First-principles data

| compound | space group | system | theory | result |
|---|---|---|---|---|
| D024 Pt3Zr | - | (0001) slab, Pt3Zr termination above Pt3Zr | DFT-r2SCAN | avg. surface energy γ_s 1.90 J/m2; mean tensile surface stress τ (in-plane average) 3.3 N/m |
| tetragonal MoO6Sr2Ta | I4/m | (0 0 1) slab, TaMoO4 termination above Sr2O2 and, on the other side, Sr2O2 termination above TaMoO4 | r2SCAN+U | avg. surface energy γ_s 1.38 J/m2; energy of filled surface states above the top of the valence band 0.63 eV; surface LUMO depth below the bulk conduction band minimum 0.39 eV; mean tensile surface stress τ (in-plane average) 1.1 N/m |
| MgAgAs-type AuErSn | - | (3 1 1) slab, half a plane of Au termination above Sn and, on the other side, half a plane of Au termination above Er | DFT-r2SCAN | avg. surface energy γ_s 1.50 J/m2; mean tensile surface stress τ (in-plane average) 0.5 N/m |
| monoclinic C10H8Br4CdN2 | P21/c | (1 1 -2) slab, H (out of C5H4Br) termination above CH (out of C3NH2), CBr (out of CdC4H2Br2), C (out of C3NH2), C2H (out of C5H4Br), N, HBr (out of HBr2) and Cd and, on the other side, Br (out of HBr2) termination above C3H3Br (out of C5H4Br), C2NH2 (out of C3NH2), CdC3H2Br (out of CdC4H2Br2), C2NH (out of C3NH2), C5H3Br (out of C5H4Br) and N | r2SCAN+rVV10 | avg. surface energy γ_s 0.20 J/m2; mean tensile surface stress τ (in-plane average) 0.1 N/m |
| tetragonal B2Co2Mg | I4/mmm | (1 0 1) slab, Co termination above B and, on the other side, Mg termination above Co | DFT-r2SCAN | avg. surface energy γ_s 2.82 J/m2; mean tensile surface stress τ (in-plane average) 2.6 N/m |
| orthorhombic IrLa2NiZn4 | Amm2 | (0 0 1) slab, La termination above 2 Zn | DFT-r2SCAN | avg. surface energy γ_s 1.05 J/m2; mean tensile surface stress τ (in-plane average) 1.2 N/m |
| Y5Co5Ga | Cmcm | (001) surface, ending in YCo over Y and, on the other side, ending in YCo over YCo and Y | DFT-r2SCAN | avg. surface energy γ_s 1.34 J/m2; mean tensile surface stress τ (in-plane average) 1.4 N/m |
| BaAlGe | P-6m2 | (0001) surface, ending in Ba over AlGe and, on the other side, ending in AlGe over Ba | DFT-r2SCAN | avg. surface energy γ_s 0.81 J/m2; mean tensile surface stress τ (in-plane average) 0.8 N/m |
| hexagonal Ba6O17Ti4Y2 | P63/mmc | (10-11) slab, Ba termination above BaO and, on the other side, BaO termination above 2 O | DFT-r2SCAN | avg. surface energy γ_s 1.45 J/m2; mean tensile surface stress τ (in-plane average) 0.5 N/m |
| LaAl | Cmcm | (001) surface, ending in La2Al over Al and, on the other side, ending in Al over La2Al | DFT-r2SCAN | avg. surface energy γ_s 1.04 J/m2; mean tensile surface stress τ (in-plane average) 0.6 N/m |